At the r2SCAN, of the electrons alone, at long wavelengths level, bazirite (barium zirconium silicate) shows a n_max − n_min of 0.009 and a real part of the refractive index of 1.690. When it is measured, the refractive index is 1.6751 (bazirite, at 589 nm, in the basal plane). According to DFT-r2SCAN, tetraarsenic triselenide in No. 62 has a total magnetic moment per atom of 0.00 Bohr magnetons per atom.